DFT results

We ran r²SCAN+rVV10 on interstitial Mn in 1T-HfS2 (P-3m1) and found that its net atomic charge of Mn from Bader analysis, defect charge state +2 is 1.32 e and its net atomic charge of Mn from Bader analysis, defect charge state +1 is 1.21 e.